According to DFT-PBEsol, Zr₆Re₆AlSi₅ (space group #189) has a net spin moment of 0.00 μB/atom.